## Bi4Mn3FeO12 (space group R3, rhombohedral)
PBE+U results
mean atomic volume: 12.9 Å³ per atom

## ScInGa2O6 (space group R3, rhombohedral)
SevenNet-0+D3(BJ) (machine-learned potential) results
remark: without LO-TO splitting
highest Γ-point phonon frequency: 639 1/cm

## LaHg2 (space group P6/mmm, hexagonal)
PBE results
average DOS within approximately ±0.2 eV of the Fermi level: 0.765 states/eV per atom
avg. Fermi velocity v_F: 5.057 10⁵ m/s

## ordered Sn0.25Ge0.75S (space group Pm, monoclinic), -0.5% uniaxial strain along [100]
PBEsol results
elastic strain energy: 0.095 meV per atom
σ_uniaxial (tensile > 0): -0.276 GPa

## ZnZrCSe (space group P3m1, trigonal)
PET-OMAD-S+D3(BJ) (machine-learned potential) results
E_f: 0.17 eV/atom

## LiTl2Bi3Se6 (space group C2/m, monoclinic), +1.5% biaxial strain in the (010) plane, other dimensions held
PET-OMat-S (machine-learned potential) results
elastic strain energy: 3.061 meV per atom
average in-plane stress (tensile positive): 1.083 GPa

## LaIrSi3 (space group I4mm, tetragonal)
PBE results
c-axis resistivity–mean free path product: 19.07 10⁻¹⁶ Ω m²

## cuprite cuprous oxide, +1.5% uniaxial strain along [111]
GW (G0W0 from PBE) results
remark: doubtful: the result may have an error that comes from the set-up or the analysis
calculated min. direct gap: 1.058 eV
measured: unstrained Cu2O (Pn-3m): band gap 2.1 eV (298 K)